First-principles data

Q: What does TASK on r²SCAN geometries give for MgZnO2 (Pmc21) with Si on 3.12% of the Mg sites (6.6×10²⁰ cm⁻³) (ordered alloy, periodic array of neutral dopants, at the undoped r2SCAN lattice, no spin-orbit coupling) (remark: not checked against measurements)?
A: The Fermi level relative to the conduction band minimum of the undoped host at the same electron concentration with a jellium background is 1.033 eV.